DFT results

Task: estimate the r²SCAN+rVV10 result for a single Ni adatom on one layer of pseudomorphic Ni on Ru(0001) (remark: not checked against measurements; it's partly embedded in the top layer; the added element's arrangement is assumed).
Answer: E$_a$ for hopping along the fast-diffusion direction 0.312 eV and exchange diffusion barrier with a surface atom 0.313 eV

Task: estimate the scalar-relativistic CCSD(T) result for the isolated neutral Si–Fe diatomic system (lowest electronic state found, relative to the separated-atom limit) (remark: not checked against measurements).
Answer: energy relative to the separated atoms at R = 0.2 Å 7000.9 eV, energy relative to the separated atoms at R = 0.25 Å 4478.9 eV, energy relative to the separated atoms at R = 0.3 Å 2936.5 eV, energy relative to the separated atoms at R = 0.35 Å 1981.1 eV, energy relative to the separated atoms at R = 0.4 Å 1385.3 eV and energy relative to the separated atoms at R = 0.45 Å 999.4 eV